Compound, Symmetry, System, Method, Remark, Substitution energy [eV]
CrWS2Se2, "P3m1, no. 156", "As-on-S substitution (next to 3 Cr), 1 in 8", rSCAN, doubtful: it includes the strain energy of another functional's geometry, 1.43
AlB2-type TaB2, P6/mmm, "Hf substituting for Ta, under +0.75% of biaxial strain in the (0001) plane, 1 in 8", PET-MAD-S 1.6 (machine-learned potential), -, -1.37
Pt, Fm-3m, "Ga substituting for Pt, 1 in 27", PET-OMAD-S (machine-learned potential), -, -1.79
Sn2Cu3Ag3, "Pmm2, no. 25", "Cd-on-Ag substitution (site 2 of 2), under -0.75% of biaxial strain in the (100) plane (on the ordered crystal's own axes), 1 in 12", r²SCAN, doubtful: it includes the strain energy of another functional's geometry, 0.41
BaSrLiReO6, F-43m, "W substituting for Re, 1 in 4", r2SCAN+rVV10, doubtful: it includes the strain energy of another functional's geometry, -0.75
BN, -, "Si substituting for B in a sheet, 1 in 16", r²SCAN, -, 3.01
In2GaSb3, Cm, "Sn substituting for Ga, 1 in 5", PBEsol, doubtful, 0.42
TaTiBa2O6, "Cmmm, no. 65", "N-on-O substitution (next to 2 Ti), 1 in 18", PBEsol, -, 3.11
ordered Ta0.5Nb0.5C, "R-3m, no. 166", "Cr-on-Nb substitution, 1 in 7", PET-OMat-S (machine-learned potential), -, 1.71
ordered Ga1.5Al0.5O3, "Cm, no. 8", "Pb-on-Ga substitution (site 2 of 3), 1 in 9", r²SCAN, doubtful: it includes the strain energy of another functional's geometry, 4.67
InIr3, "Pm-3m, no. 221", "Zn-on-In substitution, 1 in 8", PBEsol, -, -0.13
BeCd5S3Se3, "P3m1, no. 156", "P-on-S substitution (site 1 of 3), 1 in 12", r²SCAN, -, 2.44